a C vacancy near the interface of SiO2 on the polar faces of 4H-SiC (model 3), 3.2 Å into the 4H-SiC from interface 2, the C face, (000-1), of 4H-SiC against SiO2, at a site bonded to 4 Si by TASK (remark: one site in one model; includes a wider rearrangement of the stack; the carrier is trapped on other atoms nearby; involves a charge that breaks a bond of the interface's own; the same calculation in HSE06 missed its lab check) => ε(0/-2) − E_VBM, 4H-SiC 2.30 eV